Computed values

indium gallium zinc oxide (P2/m), Ag atom occupying a Ga lattice site, Ga and Zn ordered in rows, charge +1, spin 1/2, about Cs symmetry, nucleus: O with 2 Zn at 1.99 to 2.00 Å, 1 Ga at 2.14 Å and 1 Ag at 2.25 Å, with the most spin; r²SCAN on HSE06 geometries; ¹⁷O quadrupole coupling constant: -9.24 MHz; spin-up minus spin-down electron count in the atom's Voronoi cell: 0.484 electrons
amorphous In-Ga-Zn-O (In:Ga:Zn = 3:1:2), O atom (bonded to 3 In and 1 Zn at 1.97 to 2.23 Å), quenched sample no. 4, free of defects; LAK on r²SCAN geometries (remark: such values missed their lab check; a learned potential made the glass); ¹⁷O quadrupolar coupling constant C_Q: 1.32 MHz
gas-phase ion-pair formation e⁻ + Al(vinyl)Cl → AlCl⁻ + C2H3⁺ + e⁻; ωB97M-V//ωB97X-D3(BJ) (remark: not checked against measurements); reaction threshold energy from thermochemistry at 0 K: 10.09 eV
clean W(110), reaction HfI4 → HfI3* + I* at a full inhibitor layer of butanal (bound by butanal → C4H7O* + ½ H2; 4.0 per nm²), cell footprint 1.48 nm², gas pressure set to 10 Pa; transition-state theory on optB88-vdW//r²SCAN+rVV10 (remark: not checked against measurements; from a constrained structure, not a true saddle; the inhibitors move aside, over an unknown barrier; the product can fall back, so it assumes a further step that takes 1 s; with estimated vibrations); log10 of net reaction events per site per second at 150 °C, disregarding competing reactions: -24.0; log10 of net reaction events per site per second at 250 °C, disregarding competing reactions: -20.7; log10 of net reaction events per site per second at 350 °C, disregarding competing reactions: -19.6
fluorinated α-Al2O3(0001) with 15.3 F/nm², ligand transfer F* + AlCl(CH3)2 → Cl* + AlF(CH3)2, which hands Cl to a top Al atom (originally bonded to 3 O and 3 F), 1.37 nm² supercell; ωB97M-V//r²SCAN+rVV10 (remark: not checked against measurements); adsorption energy before reaction (negative if bound): -0.43 eV; net reaction energy including product desorption, relative to the separated reactants, for the lowest-energy surface form found: 0.85 eV
gas-phase silylation reaction GeCl4 + SiH2Cl2 → GeCl3SiHCl2 + HCl; PBE0-D3(BJ)//ωB97X-D3(BJ) (remark: not checked against measurements); ΔH_r(T = 298 K): 36.5 kJ mol⁻¹
reaction IrF6(g) + 3/2 SiHCl3(g) + 3/2 H2(g) → Ir(s) + 3/2 SiF4(g) + 9/2 HCl(g); ωB97M-V with measured sublimation enthalpies (remark: this method missed its lab check); heat of reaction at 298 K (ΔH): -11.88 eV
aq. reaction yielding H2O + Si(OH)(OSiH3)2(OP(O)(OH)2) from H3PO4 + Si(OH)2(OSiH3)2, solutes in molecular (undissociated) form, 1 M in pure water, implicit solvation only; PBE0-D3(BJ)/SMD//B3LYP-D4 (remark: checked against only a few measurements); reaction Gibbs energy Δ_rG at 25 °C: 3.3 kJ mol⁻¹
HCl-mediated Ga–Sb bond scission in the GaSb model cluster GaCl2(H2O)-SbH2 in water, via initial addition of the incoming ligand to the metal, 1 M etchant as a preformed complex, 3 added explicit waters; ωB97M-V/SMD//B3LYP-D4 (remark: this method missed its lab check; includes the metal's uptake of water; the metal may hold too few waters); reactant complex (RC) electronic energy relative to infinitely separated reactants: -50.9 kJ mol⁻¹; electronic energy of the first transition state relative to the separated reactants (Ga-Cl forms and Ga-O breaks): -14.3 kJ/mol; electronic energy change from the separated reactants to the first intermediate (metal bearing a new group other than water, bond still intact): -65.6 kJ mol⁻¹; relative electronic energy of TS2 (H transfer, separated reactants as zero): 16.2 kJ mol⁻¹; ΔE_el of INT2 vs. separated reactants (scissile bond intact, new non-aqua ligand on the metal): -15.9 kJ mol⁻¹; TS3 electronic energy (Ga-Sb bond breaks, vs. free reactants): -5.3 kJ mol⁻¹
OC(O)CHC(O)O(ads) on Pt(111); rev-vdW-DF2 (remark: this method missed its lab check); formation energy w.r.t. H2O(g) + CH4(g) + H2(g): 6.08 eV
one Br atom filling a monovacancy 2.2 Å beneath the Rh(111) surface; rev-vdW-DF2; Br z-coordinate relative to the top atoms of the clean slab (positive towards vacuum): -1.73 Å; Br displacement from the ideal lattice site: 0.46 Å; nearest Br–Rh separation: 2.44 Å; Bader net atomic charge Q(Br): 0.00 e; maximum host-atom displacement: 0.24 Å
gas-phase ion-pair formation e⁻ + Ti(vinyl)Cl3 → TiCl3⁻ + C2H3⁺ + e⁻; r²SCAN-D4//ωB97X-D3(BJ) (remark: not checked against measurements); reaction threshold energy from thermochemistry at 0 K: 9.54 eV
surface-bound SiHCl on silicon-terminated TaSi2(10-12); rev-vdW-DF2; shortest Si_ads–Si_surf distance: 2.44 Å; shortest Si-Ta distance (adsorbate Si, surface Ta): 2.57 Å; shortest H-Ta distance (adsorbate H, surface Ta): 1.88 Å; Si-H bond length of the adsorbed species: 1.79 Å; Si-Cl bond length of the adsorbed species: 2.08 Å
gas-phase ion-pair formation e⁻ + AsH2(iPr) → AsH2⁻ + iPr⁺ + e⁻; PBE0-D3(BJ)//ωB97X-D3(BJ) (remark: not checked against measurements); reaction threshold energy from thermochemistry at 0 K: 8.57 eV
aqueous oxidation of the Si-Sb bond of SiH2(OH)-SbH2 (a cluster model of antimony-doped silicon) by H2O2, stepwise oxidative pathway, 1 M etchant, 3 added explicit waters; DLPNO-CCSD(T)/CBS//B3LYP-D4 plus ωB97M-V/SMD solvation (remark: this method missed its lab check); G(reactant complex) − G(separated reactants) at 25 °C: 26.8 kJ mol⁻¹; G_rel of the 1st intermediate (adduct, T = 25 °C, referenced to separated reactants): 82.7 kJ mol⁻¹; ΔG(isolated reactants → transition state 2) for cleavage of the Si–Sb bond at 25 °C: 85.1 kJ mol⁻¹; Gibbs free energy of the second intermediate (bond cleaved, new group on the central atom) relative to the separated reactants at 25 °C: 74.4 kJ mol⁻¹; Gibbs energy of the third transition state relative to the separated reactants (Sb-O forms, O-O breaks and H transfer, 25 °C): 88.0 kJ/mol; ΔG(separated reactants → product complex) at 25 °C: -411.7 kJ mol⁻¹
tetragonal HfO2 in P42/nmc with Ce on 12.5% of cation sites, dopants filling adjacent cation planes in sequence, normal to c of the polar phase, relaxed lattice, Hf28Ce4O64 simulation cell; HSE06 (remark: not checked against measurements; the tetragonal cell is distorted, and is tetragonal only on average); mean optical dielectric constant: 4.61